* α-quartz SiO<sub>2</sub>(10-10) with 7.6 × 10¹⁴ vicinal silanols cm⁻², etch step (*O)3Si(OH) + H2O(g) → (*O)2Si(OH)2 + *OH (H2O breaking the Si-O back bond, with a neighbouring group of the surface as the proton's relay), periodic slab with a lateral area of 1.31 nm²: r2SCAN+rVV10 new Si-O bond length in the product 1.68 Å, new O-H bond length in the product, shorter of two 0.97 Å, length of the longer of the two newly formed O-H bonds in the product 0.98 Å